Simulation summary

We ran r²SCAN+rVV10 on AlNi in #166 (+1.6% biaxial strain in the (0001) plane ({111} of the parent cubic lattice)) and found that its density of states N(E) averaged over approximately EF ± 0.4 eV is 0.444 states/eV per atom. We ran optB88-vdW on pyrite-type PdSe2 and found that its density of states N(E) averaged over approximately EF ± 0.4 eV is 0.599 states/eV per atom. We ran DFT-PBEsol on a neutral gallium-site vacancy in AlGaTi2 in #65 (+0.75% biaxial strain in the (100) plane ({100} in the parent tetragonal cell), 32-atom supercell) and found that its density of states N(E) averaged over approximately EF ± 0.4 eV is 0.869 states/eV per atom. We ran DFT (LDA) on a neutral carbon interstitial defect in MoTiLa2N4 in #187 (32-atom supercell) and found that its density of states N(E) averaged over approximately EF ± 0.4 eV is 0.271 states/eV per atom.